{"compound": "wurtz-stannite Cu₂HgSiSe₄", "system": "Hg-site Fe (Fe_Hg), 1 of 4 replaced", "method": "PBEsol", "substitution energy [eV]": 0.62}
{"compound": "tetragonal Pd₅HgAs", "space_group": "P4/mmm", "system": "neutral Hg self-interstitial (Hgᵢ), 28-site supercell", "method": "PBEsol", "D(E) averaged from about 0.4 eV below to about 0.4 eV above EF [states/eV per atom]": 0.320}
{"compound": "tetragonal Rh₃CoAl₄", "space_group": "P4/mmm", "method": "HSE06", "calculated E_gap [eV]": 0.00}
{"compound": "monoclinic Be₂ZnSe₃", "space_group": "Cc", "system": "Se-site S (S_Se) (site 1 of 3), 1 of 18 replaced", "method": "LDA", "calculated largest energy gap near the Fermi level [eV]": 2.741, "calculated energy gap between occupied and unoccupied states [eV]": 2.741}
{"compound": "rock-salt ScN", "space_group": "Fm-3m", "system": "Nb substituting for Sc, 1 in 16", "method": "PBEsol", "D(E) averaged from about 0.4 eV below to about 0.4 eV above EF [states/eV per atom]": 0.123}
{"compound": "hexagonal Nb₄AuZnC₂", "space_group": "P6̄m2", "system": "neutral Zn antisite on the Au site (Zn_Au), relative to the pure elements, supercell of 32 atoms", "method": "PBEsol", "ΔEf [eV]": 0.21}
{"compound": "monoclinic In₂Ga₂AlN₅(100)", "space_group": "C2", "system": "slab thickness = 11.1 Å", "method": "r2SCAN", "mean nearest-neighbour (NN) spacing [Å]": 1.930, "separation of the film's two opposite outermost atomic planes [Å]": 10.80, "min. internuclear distance [Å]": 1.832}
{"compound": "monoclinic Sc₃Zn₄Al₂(001)", "space_group": "C2/m", "system": "slab thickness = 14.5 Å", "method": "r²SCAN+D3(BJ)-ATM", "surface energy per unit area [J/m2]": 1.42}
{"compound": "monoclinic HfTiPt₂Se₈", "space_group": "P2/m", "system": "neutral Se-site vacancy (V_Se) (site 2 of 4), 24-site supercell", "method": "vdW-DF-cx", "D(E) averaged from about 0.4 eV below to about 0.4 eV above EF [states/eV per atom]": 0.340}
{"compound": "rhombohedral CdAlAsSe(112̄0)", "space_group": "R3m", "system": "slab thickness = 6.2 Å", "method": "HSE06", "mean nearest-neighbour (NN) spacing [Å]": 2.451, "separation of the film's two opposite outermost atomic planes [Å]": 4.568, "min. internuclear distance [Å]": 2.361}
{"compound": "orthorhombic W₂MoVTe₈", "space_group": "Imm2", "system": "neutral W-site vacancy (v_W), relative to the pure elements, supercell of 24 atoms", "method": "r²SCAN+rVV10", "ΔEf [eV]": 2.59}
{"compound": "hexagonal Y₃CuSiS₇", "space_group": "P6₃", "method": "HSE06", "calculated largest energy gap near the Fermi level [eV]": 2.765, "calculated energy gap between occupied and unoccupied states [eV]": 2.765}